Computed values

HSE06 hybrid DFT gives Yb2H2BrCl (P4mm, no. 99) a V/N of 19.2 Å³ per atom.
r2SCAN meta-GGA predicts that Ca7SrN4H4 (R3m, no. 160) has a V/N of 16.5 Å³ per atom.